Computed values

Crystal; Symmetry; System; Functional; Calculated band gap [eV]
RbSc2Cl7; Cmmm; +3% biaxial strain in the (001) plane; GW (G0W0@HSE06); 5.49
ZnIn2GeO6; P-3m1; -; HSE06+D3(BJ); 0.74